compound  symmetry  system  functional  remark  electron affinity χ [eV]  expt.
rock-salt AgCl  -  (110) slab, 11.9 Å film  r2SCAN meta-GGA  -  4.41  AgCl (Fm-3m): electron affinity 3 eV
Ge5Si  Imm2, no. 44  (100) slab, 4.0 Å film, hydrogen-capped  DFT-LDA  -  2.49  -
Na3As-type AsRb3  P63/mmc, no. 194  (0001) slab, 16.3 Å film  WC  -  0.78  -
OZn  -  (10-10) slab, 8.4 Å film  DFT (PBEsol)  -  4.87  electron affinity 4.6 eV (single crystal, (10-10) face, sputtered and annealed, extrapolated to time zero after annealing, ARUPS)
AsCd2Cl  P3m1, no. 156  (11-20) slab, 4.4 Å film  DFT (PBEsol)  -  3.84  -
Mo2SSe3  C2/m, no. 12  2D form, 1 layer  PBE+D3(BJ)  doubtful  4.03  -
GeI2Y2  R-3m, no. 166  2D form, 2 layers  PBE+D3(BJ)  -  4.37  -
matlockite-type BrFSr  -  (100) slab, 6.3 Å film  DFT (PBE)  -  1.86  -
AsGa2N  P3m1, no. 156  (11-20) slab, 5.4 Å film  PBE+D3(BJ)  -  4.50  -
AsGaInP  P3m1, no. 156  (11-20) slab, 8.3 Å film  DFT (PBEsol)  -  3.95  -
PdPtS2Se2  -  2D form  RPBE  -  3.90  -
GeBiSbTe4  R3m  sheet, 1 layer  vdW-DF-C09  doubtful  4.21  -
AlBN2  Pmc21, no. 26  (010) slab, 5.0 Å film  DFT (PBEsol)  -  3.30  -
InGaP2  Pmn21  (110) surface, 3.6 Å film  DFT (PBEsol)  -  4.39  -
2H-SnS2  P-3m1  sheet, 2 layers  DFT-LDA  -  5.41  SnS2 (P-3m1): electron affinity 4.16 eV (single crystal, 300 K, slight surface contamination, possible band bending, XPS and IPES)
AsNb2P  Imm2, no. 44  (010) slab, 3.4 Å film  revPBE  -  4.68  -
monoclinic As2Co  -  (010) slab, 11.6 Å film  DFT (PBE)  -  4.79  -
BaCClNS  P21/m, no. 11  (010) slab, 9.1 Å film  HSE06@PBE  -  1.19  -
4H-SZn  P63mc, no. 186  (10-10) slab, 6.7 Å film  HSE06@PBE  -  3.50  SZn (phase not stated): electron affinity 3.9 eV (300 K)
Sn3GeSe8  P-3m1  sheet, 2 layers  optB86b-vdW  -  5.73  -
As2BeGe  R3m, no. 160  (11-20) slab, 3.8 Å film  revPBE  -  4.14  -
BiITe  P3m1, no. 156  2D form, 3 layers  r2SCAN+rVV10  doubtful  3.92  -
MgO8Sn6Zn  -  2D form  DFT (PBE)  doubtful  2.21  -
In3P2As  Imm2  (100) surface, 4.2 Å film  r2SCAN+D4  -  3.50  -